compound & symmetry & case & theory & computed energy band gap [eV] & observed \\
\hline
triclinic CdBeGeS3O & P1 & -2% biaxial strain in the (010) plane & HSE06 & 2.96 & - \\
Ba2OTe & P4/nmm & +3% shear strain between [001] and [100] & HSE06 & 2.64 & unstrained Ba2OTe (P4/nmm): optical gap = 3.0 eV (approximate value) \\
orthorhombic Al2S3 & Imm2 & on the lattice of Al2Se3 & LDA & 1.89 & unstrained Al2S3 (α, P61): band gap = 4.1 eV (300 K) \\
tetragonal InAg2BS4 & I-4 & on the lattice of Ag2GaBS4 & GW (G₀W₀@r²SCAN) & 2.36 & - \\
Mg2ZrO4 & Imma & - & SCAN0 & 6.63 & - \\
Na2CdCl4 & Cmmm & - & r²SCAN+D4 & 4.62 & - \\
monoclinic ZnMg3O4 & C2/m & -1.5% biaxial strain in the (100) plane & HSE06 & 5.30 & - \\
TiW2Mo2C5 & P3m1 & - & HSE06 & 0.00 & - \\
tetragonal ZrVCN & I41md & - & rSCAN & 0.00 & - \\
tetragonal BiMgRb & P4/nmm & - & PBEsol & 0.37 & - \\
tetragonal TiHf3CN3 & P4/mmm & - & HSE06 & 0.00 & - \\
rhombohedral Sr2AsBr & R-3m & +1.2% biaxial strain in the (0001) plane & HSE06 & 2.07 & - \\
Al5AsSb4 & I-4 & at 1 GPa & HSE06 & 1.79 & - \\
ZrHf3N4 & I4/mmm & - & HSEsol & 0.00 & - \\
tetragonal CsNaSeO4 & I-4 & - & DSH & 9.27 & - \\
tetragonal Al5PtCo4 & P4/mmm & +1.12% shear strain between [110] and [001] & HSE06 & 0.00 & - \\
hexagonal YHBr2 & P63/mmc & - & CAM-B3LYP & 7.55 & - \\
chalcopyrite AgGaSe2 & I-42d & - & evGW0@r²SCAN & 1.37 & band gap = 1.8 eV (chalcopyrite, 298 K, direct) \\
wurtzite ZnS & - & - & GLLB-SC & 3.73 & band gap = 3.91 eV (2H, 2 K, gap at Gamma) \\
rhombohedral Zn2Cd2CaTe5 & R3m & -0.75% uniaxial strain along [0001] & OFR2 & 0.89 & - \\
Zn3Ga2Se6 & R3 & +2% uniaxial strain along [0001] & PBEsol & 1.11 & - \\
trigonal V2HfS6 & P-31m & - & LDA & 0.00 & - \\
rhombohedral Ba2SSe & R-3m & - & GLLB-SC & 4.23 & - \\
beta-MoGe2 & I4/mmm & - & HISS & 0.00 & MoGe2 (phase not stated): band gap = 0 eV (metallic, no gap) \\
tetragonal AgPd2W & P4/mmm & - & r²SCAN+SOC & 0.00 & - \\
orthorhombic GaSBr & Pmn21 & - & HSE06+D3 & 3.40 & - \\
trigonal Ti2S & P-3m1 & on the lattice of Hf2S & LAK & 0.00 & unstrained Ti2S (Pnnm): band gap = 0 eV (metallic, no gap) \\
Li3Cl2At & Imm2 & -2.4% biaxial strain in the (001) plane & HISS & 4.37 & - \\
orthorhombic TeSeO4 & Ima2 & - & B1WC & 4.24 & - \\
Cs3AsO4 & P63 & - & HSE06 & 3.81 & - \\
RuRh2Pt & I-4m2 & +1% uniaxial strain along [001] & mBEEF & 0.00 & - \\
Cs2LiScCl6 & Fm-3m & at 1 GPa & SCAN+rVV10 & 4.29 & - \\